tetragonal MgLa₂CoAg in No. 123 by MACE-MPA-0 (machine-learned potential) => E_f -0.11 eV per atom
UPd4Sn in F-43m by PBEsol => E_f -0.36 eV per atom
orthorhombic BaAgNiAl₅ in No. 44 by LDA (remark: doubtful: it includes the strain energy of another functional's geometry) => E_f -0.36 eV per atom
triclinic C₁₂H₁₈Cd₂Cl₄N₆S₂ in No. 2 by PBEsol+D3(BJ) (remark: doubtful: it includes the strain energy of another functional's geometry) => E_f -0.27 eV per atom
cubic K₂HfRuO₆ in No. 225 by PBEsol (remark: doubtful) => E_f -2.06 eV per atom
rhombohedral BaNiCl₆ in No. 166 by PBEsol => E_f -1.23 eV per atom
cubic TaIrCuIn in No. 216 by WC => E_f -0.19 eV per atom
C6H2Cl2Te4 in P21/c by rVV10 => E_f 0.28 eV per atom
rhombohedral Ca₂Au₃Ga in No. 166 by r²SCAN+rVV10 => E_f -0.65 eV per atom
monoclinic BaSr₂MgTe₄ in No. 10 by r²SCAN => E_f -1.70 eV per atom
orthorhombic CoWO₃F₂ in No. 63 by PBE+U => E_f -2.23 eV per atom
tetragonal MnCoIn in No. 107 by PBEsol => E_f 0.11 eV per atom
BaCr2O4 in Imma by PBEsol (remark: not the ground state) => E_f -2.05 eV per atom
tetragonal HfAg₅ in No. 123 by TM (remark: doubtful: it includes the strain energy of another functional's geometry) => E_f 0.04 eV per atom
V3Se2Te4 in P3m1, spins ferromagnetic by r²SCAN+D3(BJ) => E_f -0.51 eV per atom
tetragonal Fe₂ZnAl in No. 139, FM spin arrangement by LDA (remark: doubtful: it includes the strain energy of another functional's geometry) => E_f -0.11 eV per atom